Computed values

Bi (Pmmn) by r2SCAN+rVV10 => lightness (L*) 94, colour parameter a* -1, b* (CIELAB color) 0.00, CIE 1976 a,b chroma 1
V4Mo3Ru (P4/mmm) by r2SCAN meta-GGA => lightness (L*) 82, colour parameter a* 1, b* (CIELAB color) 3, CIE 1976 a,b chroma 3
Zn2Pd2Ca3As4 (P-3m1) by r2SCAN meta-GGA => lightness (L*) 66, colour parameter a* 2, b* (CIELAB color) 0.00, CIE 1976 a,b chroma 2
In2Rh2Mg3 (R-3m) by r2SCAN meta-GGA => lightness (L*) 75, colour parameter a* 2, b* (CIELAB color) 3, CIE 1976 a,b chroma 4
YPdGa4 (Cmcm) by r2SCAN meta-GGA => lightness (L*) 84, colour parameter a* 0.00, b* (CIELAB color) 1, CIE 1976 a,b chroma 1
Li2IrPtCd2In2 (P-4m2) by r2SCAN meta-GGA => lightness (L*) 78, colour parameter a* 7, b* (CIELAB color) 13, CIE 1976 a,b chroma 15
Y2Ru3Zn (R-3m) by r2SCAN meta-GGA => lightness (L*) 82, colour parameter a* 0.00, b* (CIELAB color) 3, CIE 1976 a,b chroma 3
SrCaMg2 (P4/mmm) by r2SCAN meta-GGA => lightness (L*) 81, colour parameter a* -3, b* (CIELAB color) -1, CIE 1976 a,b chroma 3
Zr2HfSb2 (P4/mbm) by r2SCAN meta-GGA => lightness (L*) 75, colour parameter a* 2, b* (CIELAB color) 2, CIE 1976 a,b chroma 3
Zn3Pd2Y3 (P-62m) by r2SCAN meta-GGA => lightness (L*) 78, colour parameter a* 4, b* (CIELAB color) 3, CIE 1976 a,b chroma 5
Y6C2O (C2/m) by r2SCAN+rVV10 => lightness (L*) 64, colour parameter a* 2, b* (CIELAB color) 4, CIE 1976 a,b chroma 5
Sc2HfIr3 (Cmmm) by r2SCAN meta-GGA => lightness (L*) 74, colour parameter a* 8, b* (CIELAB color) 7, CIE 1976 a,b chroma 11
BiSnSr2N (P4/mmm) by r2SCAN+rVV10 => lightness (L*) 77, colour parameter a* 4, b* (CIELAB color) 4, CIE 1976 a,b chroma 6
EuCuIn4 (Cmcm) by r2SCAN meta-GGA => lightness (L*) 87, colour parameter a* 1, b* (CIELAB color) 2, CIE 1976 a,b chroma 2
CuTi3C (Cmcm) by r2SCAN meta-GGA => lightness (L*) 73, colour parameter a* 3, b* (CIELAB color) 5, CIE 1976 a,b chroma 6
ScRh5In4 (P4/mmm) by r2SCAN meta-GGA => lightness (L*) 74, colour parameter a* 1, b* (CIELAB color) 5, CIE 1976 a,b chroma 5
Mn2TiC (P4/nmm) by r2SCAN meta-GGA => lightness (L*) 74, colour parameter a* 1, b* (CIELAB color) 1, CIE 1976 a,b chroma 2
Cu5Te2Se2 (C2/m) by r2SCAN meta-GGA => lightness (L*) 56, colour parameter a* 18, b* (CIELAB color) 1, CIE 1976 a,b chroma 18
Cu2AuAl2 (C2/m) by r2SCAN meta-GGA => lightness (L*) 84, colour parameter a* 0.00, b* (CIELAB color) 1, CIE 1976 a,b chroma 1
CrCo2Ru (P4/mmm) by r2SCAN meta-GGA => lightness (L*) 85, colour parameter a* -1, b* (CIELAB color) 1, CIE 1976 a,b chroma 1
NiLa2Sb4 (P-4m2) by r2SCAN+rVV10 => lightness (L*) 69, colour parameter a* 8, b* (CIELAB color) 4, CIE 1976 a,b chroma 9
Ru3W (I4/mmm) by r2SCAN meta-GGA => lightness (L*) 86, colour parameter a* 0.00, b* (CIELAB color) 3, CIE 1976 a,b chroma 3
LaMgAgAl (F-43m) by r2SCAN meta-GGA => lightness (L*) 81, colour parameter a* 0.00, b* (CIELAB color) -1, CIE 1976 a,b chroma 1
AuCuTaTi (P4mm) by r2SCAN meta-GGA => lightness (L*) 80, colour parameter a* -3, b* (CIELAB color) 2, CIE 1976 a,b chroma 4
Sr3CaMg4 (P4/mmm) by r2SCAN meta-GGA => lightness (L*) 82, colour parameter a* -5, b* (CIELAB color) 1, CIE 1976 a,b chroma 5
SnGa4 (C2/m) by r2SCAN meta-GGA => lightness (L*) 90, colour parameter a* 2, b* (CIELAB color) 2, CIE 1976 a,b chroma 2
Al3Ga2Ba5Ge (P-6m2) by r2SCAN meta-GGA => lightness (L*) 76, colour parameter a* 2, b* (CIELAB color) 3, CIE 1976 a,b chroma 4
AlFe2 (C2/m) by r2SCAN meta-GGA => lightness (L*) 77, colour parameter a* 2, b* (CIELAB color) 4, CIE 1976 a,b chroma 4
AgPd4Mg3 (R-3m) by r2SCAN meta-GGA => lightness (L*) 82, colour parameter a* -1, b* (CIELAB color) 4, CIE 1976 a,b chroma 4
La5BaP6 (C2/m) by r2SCAN+rVV10 => lightness (L*) 59, colour parameter a* 0.00, b* (CIELAB color) 1, CIE 1976 a,b chroma 1
Ir6ZrSc (P4/mmm) by r2SCAN meta-GGA => lightness (L*) 81, colour parameter a* -1, b* (CIELAB color) 10, CIE 1976 a,b chroma 10
Hf6IrSn2 (P-62m) by r2SCAN meta-GGA => lightness (L*) 77, colour parameter a* 0.00, b* (CIELAB color) 4, CIE 1976 a,b chroma 4